Simulation summary

## bare Ru(0001) slab, reaction Hf(NMe2)4 → C8H23HfN4* + H* (by C-H scission; Hf(NMe2)4 = tetrakis(dimethylamido)hafnium) at a full inhibitor layer of benzaldehyde (bound by benzaldehyde → C7H5O* + ½ H2; 2.5 per nm²), less one molecule per cell,, 1.57 nm² supercell
r2SCAN+rVV10 results
Bader charge of the reacting Ru atom at the transition state: 0.09 e
Bader charge of the reacting C atom at the transition state: 0.15 e
Bader charge of the reacting H atom at the transition state: -0.06 e